Simulation summary

According to a mean-field microkinetic model on r2SCAN+rVV10//rev-vdW-DF2 (worse than guessing on published processes), thermal ALD of CoSi₂ on Co/Si-terminated CoSi₂(110) using CoCl₂ and then SiH₃N(CH₃)₂ (doses: 10 Pa for 2 s then 100 Pa for 10 s, with 5 s purges) (remark: this model missed its lab check; growth may be false or begin too cold, as the functionals may put it too far downhill; growth from the precursor alone may be false; some by-products' volatility is assumed; saturation is unsure, as dense layers rebuild the surface; unlimited, CVD-like growth from an endless supply of gas, with solid C favoured; the amount may depend on the film's assumed reach) has a net Co growth per cycle (400 °C) of 42 atoms/nm² and a net Si growth per cycle (400 °C) of 85 atoms/nm². At the level of a mean-field microkinetic model on optB88-vdW//rev-vdW-DF2 (worse than guessing on published processes), plasma-free ALD of Co on Co(0001) from (C5H5)Co(CO)2 with sequential O₂ and NH₃ pulses (doses: 10 Pa for 2 s then 100 Pa for 10 s then 100 Pa for 10 s, with 5 s purges) (remark: this model missed its lab check; the model has no sink for the precursor's carbon, so any that stays limits growth; self-limited growth, with solid Co3O4 favoured) shows a net Co growth per cycle (300 °C) of 3.9 atoms/nm². At the level of a mean-field microkinetic model on r2SCAN+rVV10//rev-vdW-DF2 (worse than guessing on published processes), thermal ALD of CoAl on Al/Co-terminated CoAl(110) from Co(iPr-amd)2, then Al(CH3)3, then H2 (doses: 10 Pa for 2 s then 100 Pa for 10 s then 100 Pa for 10 s, with 5 s purges, iPr-amd: N,N'-diisopropylacetamidinate) (remark: this model missed its lab check; the precursor already loosens a ligand as it lands; the model has no sink for the precursor's carbon, so any that stays limits growth; the precursor may be bound too weakly, as this method favours another spin; the slab's lower magnetic state isn't used; the cycles deposit an excess of the co-reactant's metal, with solid Al4C3 favoured) shows a net Co growth per cycle (400 °C) of 0.13 atoms/nm².